DFT results

According to DFT (PBEsol), BaZnO2 (space group Cmcm) (+1% biaxial strain in the (010) plane) has a static relative permittivity of 20.4.
According to r2SCAN meta-GGA, GaAlN2 (space group Cm) has a static relative permittivity of 9.0.
According to DFT (PBEsol), Ba4AsBr2Cl3 (space group Imm2) has a static relative permittivity of 11.0.
According to DFT (PBEsol), delafossite AgAlO2 (space group R-3m) (+1.6% biaxial strain in the (10-10) plane) has a static relative permittivity of 11.0.
According to DFT (PBEsol), Ba4BiP3O10 (space group P1) has a static relative permittivity of 19.2.
At the DFT (PBEsol) level, ScGa3O6 (space group P-6m2) shows a static relative permittivity of 44.5.
At the r2SCAN meta-GGA level, ZnH2CdO2Cl2 (space group P3m1) shows a static relative permittivity of 9.8.
At the DFT (PBEsol) level, BeZn3Se4 (space group Pm) shows a static relative permittivity of 9.5.
At the r2SCAN+D3(BJ)-ATM level, NaLuO2 (space group P63/mmc) shows a static relative permittivity of 13.4.
At the DFT (PBEsol) level, LiInSSe (space group I212121) (-3% uniaxial strain along [100]) shows a static relative permittivity of 8.8.
At the r2SCAN+D4 level, CuBC4N4 (space group P-43m) (-0.8% biaxial strain in the (001) plane) shows a static relative permittivity of 3.3.
At the r2SCAN meta-GGA level, Tl2ZrF6 (space group P-3m1) (at 2.5 GPa) shows a static relative permittivity of 19.3.
At the N12 level, AlInN2 (space group P-4m2) (remark: doubtful) shows a static relative permittivity of 10.8.
At the DFT (PBEsol) level, Cu2ZnHfS4 (space group I-42m) (+0.8% biaxial strain in the (001) plane) (remark: doubtful) shows a static relative permittivity of 11.2.
According to r2SCAN+D3(BJ), CaSc2ZrO6 (space group R3) has a static relative permittivity of 17.0.
According to DFT (PBEsol), KBiO2 (space group C2/c) has a static relative permittivity of 13.1.